Calculated properties

pristine Ir(111), Br atom (bonded to Ti, and to Ir of the surface; one of 3 alike) of intact adsorbed TiBr4, adsorption density 0.98 nm⁻²
functional: r2SCAN ΔSCF on r2SCAN+rVV10 geometries
remark: not checked against measurements
ΔBE(Br 3d5/2) vs. Br bonded to Ti in TiBr₄(g) (adsorbate-free surface work function Φ added): -1.91 eV
Br 3d5/2 BE shift, initial-state part (adsorbate-free surface WF added, reference: Br bonded to Ti in gas-phase TiBr₄): 0.51 eV
Br 3d5/2 BE shift due to final-state effects, referenced to Br bound to Ti in TiBr₄ vapor (WF of the adsorbate-free surface added to the BE): -2.42 eV

HfSiO₄/Si(001), O atom (bonded to 1 Si at 1.69 Å and 2 Hf at 2.13 to 2.19 Å; 5.4 Å from the defect's centre; 3.1 Å into the amorphous HfSiO4 from the interface) at an O vacancy (charge 0; 2.8 Å into the amorphous HfSiO4 from the interface) in a stack
functional: r2SCAN ΔSCF on HSE06 geometries
remark: atoms' shifts narrowly missed their lab check; one small model of the interface; includes a wider rearrangement of the stack; atoms move off their sites
O 1s BE shift (reference: mean peak position inside the amorphous HfSiO₄, defect absent): 0.47 eV

N₂O* → N₂* + O* on Ru(0001) at a DMBD precoverage of 1.3 nm⁻², 1.59 nm² cell, dmbd: 2,3-dimethylbutadiene
functional: harmonic transition-state theory on RPBE//rev-vdW-DF2
log10 of the forward rate coefficient in s⁻¹ at 200 °C: 11.9
log10 of the forward rate coefficient in s⁻¹ at 300 °C: 12.2
log10 of the forward rate coefficient in s⁻¹ at 400 °C: 12.4
log10(k_rev/s⁻¹) at 300 °C, per site at unit coverages: -15.1
log10 of the reactive sticking coefficient at 300 °C, neglecting site blocking by the layer: -2.6

amorphous Ga-Zn oxide (Ga:Zn = 5:1), O atom (neighbours Ga at 1.85 Å (which has 5 O), Ga at 1.87 Å (4 O), Ga at 2.02 Å (5 O); 1.45 Å from the defect) at an O vacancy (charge +2; the missing O was bonded to 3 Ga; nearest metals Ga at 1.8 Å, Ga at 2.0 Å, Ga at 2.4 Å, Ga at 3.2 Å and Ga at 3.2 Å)
functional: LAK on r2SCAN geometries
remark: such values missed their lab check; a learned potential made the glass
NQCC C_Q for ¹⁷O: 5.63 MHz
electric field gradient asymmetry parameter: 0.20

acid hydrolysis of the Si-C bond of SiF₃-CH₂F by H₃O⁺ in water (cluster model of an as-deposited or plasma-treated low-k film), associative pathway, 3 additional explicit waters, etchant concentration 1 mol/L
functional: ωB97M-V/SMD//B3LYP-D4
remark: this method missed its lab check; probably too high, as the hydronium must stay beside the bond
relative electronic energy of the pre-reactive complex (separated reactants set to zero): -21.3 kJ mol⁻¹
relative electronic energy of TS1 (Si–O formation and H transfer, separated reactants set to zero): -19.8 kJ mol⁻¹
relative electronic energy of the first intermediate (adduct, separated reactants = 0): -31.6 kJ mol⁻¹
electronic energy change from the isolated reactants to transition state 2 (2 transfers of hydrogen): -9.3 kJ mol⁻¹
electronic energy ΔE of intermediate 2 (adduct) referenced to the free reactants: -22.0 kJ mol⁻¹
electronic energy of the third transition state relative to the separated reactants (Si-O forms, Si-C breaks and H transfer): 103.1 kJ/mol

(Si2Ga)≡N• dangling bond near the Si₃N₄/polar GaN interfaces, interface 1 between GaN (Ga face, (0001)) and amorphous Si₃N₄, 1.3 Å into the Si₃N₄
functional: r2SCAN
remark: one site in one model; the glass itself may hold the carrier; the carrier is trapped on other atoms nearby; the same calculation in HSE06 missed its lab check
thermodynamic charge-state transition energy (0/-1) from the valence band top of GaN: 0.62 eV

pristine (1̄11) facet of m-ZrO₂, surface Zr atom (bonded to 6 O, and to I of the adsorbate; 1.2 Å below the adsorbate-free surface's top heavy atom; one of 2 alike) beside intact adsorbed SiH2I2, adsorption density 0.75 nm⁻²
functional: r2SCAN ΔSCF on r2SCAN+rVV10 geometries
remark: its lab check passed, but had no case like this; partly dissociated, with a bond stretched by over 18%; its calibration, in a metal, may not carry over; at best metastable, as a reacted form is lower; less sure for a transition metal in a compound
Zr 3d5/2 binding energy (referenced to the vacuum level of the adsorbate-free surface, calibrated to one measured line): 186.82 eV

SiN:H (Si-rich, amorphous, H content 13 at.%, model Si₅₂N₅₆H₁₆), reaction Si-Si + H2 → Si-H + H-Si of one molecule with one Si-Si bond, arithmetic mean across 3 typical bonds
functional: PBE0-D3(BJ) on r2SCAN+rVV10 geometries
remark: barely checked against measurements; the glass is a bond-switching model; probably about 0.2 eV too low, to judge by coupled cluster on molecules; at some sites a higher saddle may lie on the way
ETS (vs. free gas + empty glass): 2.39 eV
barrier to reaction from the molecule's energetically most favourable state beside the bond: 1.99 eV